Calculated properties

r2SCAN+rVV10 run on Pd3TlH (space group Pm-3m) finished: theoretical E_gap = 0.00 eV
r2SCAN meta-GGA run on Ge2Ir2Sr (space group I4/mmm) finished: atomic volume = 19.0 Å³/atom